Simulation summary

Calculations on CsKPt (P63/mmc) with r2SCAN+rVV10 yield a modulus of elasticity in shear of 4 GPa and a Young's modulus E of 11 GPa.
Calculations on trigonal Cs$_{2}$PtF$_{6}$ (P$\bar{3}$m1) with r2SCAN+rVV10 yield a modulus of elasticity in shear of 15 GPa and a Young's modulus E of 38 GPa.
With r2SCAN meta-GGA, we obtain for LiYS2 (R-3m) a modulus of elasticity in shear of 30.9 GPa and a Young's modulus E of 77 GPa.
Calculations on rhombohedral LaNi$_{2}$Zn (R$\bar{3}$m) with DFT (PBE) yield a modulus of elasticity in shear of 34.6 GPa and a Young's modulus E of 93 GPa.
With r2SCAN+rVV10, we obtain for tetragonal RbCu$_{3}$O$_{4}$ (P4/mmm) a modulus of elasticity in shear of 29 GPa and a Young's modulus E of 74 GPa.
Calculations on tetragonal ScGeTe (P4/nmm) (no spin) with r2SCAN meta-GGA yield a modulus of elasticity in shear of 40 GPa and a Young's modulus E of 100 GPa.
Calculations on MgAg2In (Fm-3m) with r2SCAN meta-GGA yield a modulus of elasticity in shear of 26 GPa and a Young's modulus E of 70 GPa.
With r2SCAN meta-GGA, we obtain for trigonal Eu$_{2}$O$_{2}$S (P$\bar{3}$m1) a modulus of elasticity in shear of 56 GPa and a Young's modulus E of 143 GPa.
With DFT (PBE), we obtain for TmIr2B (P6222) a modulus of elasticity in shear of 28.6 GPa and a Young's modulus E of 82 GPa.
Calculations on orthorhombic perovskite BiInO$_{3}$ (Pna2$_{1}$) with r2SCAN+rVV10 yield a modulus of elasticity in shear of 50 GPa and a Young's modulus E of 131 GPa.
With r2SCAN meta-GGA, we obtain for rhombohedral BaLaAlTiO$_{6}$ (R3m) a modulus of elasticity in shear of 117 GPa and a Young's modulus E of 291 GPa.
With r2SCAN meta-GGA, we obtain for tetragonal GdBi(PO$_{4}$)$_{2}$ (I$\bar{4}$m2) a modulus of elasticity in shear of 45 GPa and a Young's modulus E of 123 GPa.